* Al₃Ta₂ (space group Cmcm), external pressure of 15 GPa: r²SCAN first-shell Ta bond distance (max.) 2.997 Å, volumetric strain -7.788 %
* ScHfYTi5 (space group Amm2), on the lattice of ScHfZrTi5: GGA-PBEsol D(E) averaged from about 0.2 eV below to about 0.2 eV above EF 0.909 states/eV per atom
* BaIn (space group Pm-3m): PET-OMat-S (machine-learned potential) average volume per atom 39.2 Å³/atom
* CoF₆Sn (space group I4/m), antiferromagnetic order between adjacent (110) planes: GGA-PBEsol net spin moment 0.00 μB/atom
* Mo₂Ta₅ (space group R-3m): PBEsol+DMFT maximum dynamically screened moment of a d shell in the paramagnetic state 0.030 Bohr magnetons, maximum instantaneous local moment of a d shell 1.720 Bohr magnetons, effective mass enhancement 1.024
* Bi₂CN₂O₂ (space group P-3m1), biaxial ε∥ = -2.4%, (10-10) plane: r²SCAN calculated Eg^dir 2.640 eV
* C₁₄H₂₄N₂NiO₁₅P₄ (space group C2/c), external pressure of 1.5 GPa: rVV10 maximum site-projected spin moment 1.588 Bohr magnetons
* MgHg5SeTe5 (space group P3m1), -2.25% uniaxial strain along [1-100], other dimensions held: PET-OMAD-S+D3(BJ) (machine-learned potential) strain energy 3.282 meV atom⁻¹, uniaxial stress (+ tensile, − compressive) -1.489 GPa
* CuFPbSe (space group P4/nmm): r²SCAN E_f -1.18 eV atom⁻¹
* ordered Ba₀.₅Ca₀.₅AgAs (space group P-3m1): BEEF-vdW E_f -0.77 eV atom⁻¹
* Nb2Mo2Cr6CoNi (space group P2/m): MACE-MPA-0 (machine-learned potential) polycrystalline shear modulus in the Voigt-Reuss-Hill approximation 78.51 GPa, Young's modulus E in the Hill approximation 207.8 GPa, Poisson's ratio νH in the Hill approximation 0.323, vL (polycrystal) 5.970 km/s, isotropic aggregate VS 3.052 km/s, elastic Debye temperature θD 430.2 K
* CdZnSnO4 (space group Pmma): r²SCAN E_f -1.64 eV atom⁻¹
* Co₃Ni₂Ru₂ (space group R3m): r²SCAN (remark: not the ground state) D(E) averaged from about 0.2 eV below to about 0.2 eV above EF 1.101 states/eV per atom, spin polarization around the Fermi energy -32.37 %, maximum site-projected spin moment 2.051 Bohr magnetons
* ClH (space group Pnma), external pressure of 1.5 GPa: DD-RSH-CAM calculated bandgap 9.40 eV
* AlGaSb2O8 (space group Cm): r²SCAN average volume per atom 12.1 Å³/atom
* As₂Ba₃OZn (space group P4/mmm): GGA-PBEsol E_f -1.21 eV atom⁻¹